r2SCAN meta-GGA run on MoP (P-6m2), gold diffusion by exchange with a vacancy, P-site substitutional–vacancy pair, vacancy also on the P site (remark: not checked against measurements) finished: solute-vacancy binding energy (positive if they attract) = 0.08 eV
PBEsol on HSE06 geometries run on HfO2 (Pca21), C_O-C_O, charge -1, spin 1/2, on the O site with 4 Hf at a mean 2.18 Å and the O site with 4 Hf at a mean 2.18 Å, about C1 symmetry, nucleus: Hf with 6 O at 2.05 to 2.42 Å and 1 C at 2.52 Å, 2.52 Å from the atom with the most spin (remark: the electron may be partly the host's own) finished: net spin on the atom (in its Voronoi cell) = 0.054 electrons
r2SCAN meta-GGA run on single F atom inserted into amorphous Ru70Ta30, averaged over structural models, half occupation of the deepest site at equilibrium with ideal-gas F2 (remark: not checked against measurements; the glass itself settled at a site, which makes this unsure; a most stable site has a host atom moved to another place, and a lower one may have been missed; a learned potential made the glass) finished: log10 of the gas pressure in bar (25 °C) = -57.8, log10 of the gas pressure in bar (100 °C) = -44.5, log10 of the gas pressure in bar (400 °C) = -21.0
r²SCAN+rVV10 run on a parallel bilayer of GaSe sliding from AbbA BccB to AbbA CaaC stacking, at -4% biaxial strain, sites lettered from the bottom, anions in capitals (remark: this method missed its lab check) finished: width of a shear domain wall (Frenkel-Kontorova model) = 5.26 nm